{"compound": "amorphous multicomponent oxide with In, Ga and Zn cations in a mole ratio of 2:1:2", "system": "O atom (bonded to 4 In; 3.62 Å from the defect) at an O vacancy (charge +2; the missing O was bonded to 2 In, 1 Ga and 1 Zn; nearest metals Zn at 2.0 Å, Ga at 2.4 Å, In at 2.4 Å, In at 2.4 Å and Zn at 3.2 Å)", "method": "DFT-r2SCAN", "remark": "not checked against measurements; a learned potential made the glass; includes a lasting rearrangement of the glass; without the cell's charged background, about 0.2 eV higher per unit of positive charge; with the core hole its sign may differ", "O 1s XPS binding energy shift (initial-state approximation) referenced to the mean of all O sites in the defect-free film [eV]": 0.81, "ΔEB(O 1s, initial state) with respect to the same site in the defect-free cell [eV]": 0.15}
{"compound": "amorphous In-Ga mixed oxide with a molar In-to-Ga ratio of 1:5", "system": "O atom (bonded to 2 In and 2 Ga; 3.37 Å from the defect) at an O vacancy holding one H (charge -1; as H on metal; the missing O was bonded to 3 Ga; nearest metals Ga at 1.6 Å, In at 1.8 Å, Ga at 2.1 Å, Ga at 3.1 Å and Ga at 3.4 Å)", "method": "DFT-r2SCAN", "remark": "not checked against measurements; a learned potential made the glass; metals trap two of the electrons, and in HSE06 such forms are almost never as stable as charge +1; without the cell's charged background, about 0.2 eV higher per unit of positive charge; with the core hole its sign may differ", "O 1s XPS binding energy shift (initial-state approximation) referenced to the mean of all O sites in the defect-free film [eV]": -0.24, "ΔEB(O 1s, initial state) with respect to the same site in the defect-free cell [eV]": -0.32}